Calculated properties

Formula & Symmetry & System & Method & Lowest zone-center optical phonon frequency (negative if imaginary) [cm^-1] \\
\hline
SnNi & P6$_3$/mmc, no. 194 & -1.5% [0001] uniaxial strain & r2SCAN meta-GGA & 136.3 \\
C54 TiGe$_2$ & - & (100)-plane biaxial strain: +1% & HSE06 hybrid DFT & 96.47 \\